First-principles data

[LDA] TaW₆ (101) in I4/mmm, #139, 9.4 Å slab: work function = 3.7 eV